First-principles data

With rev-vdW-DF2, we obtain for trigonal InGaSb2 [#156] a min. optical phonon freq. at Γ (imag. as negative) of 30.29 cm^-1.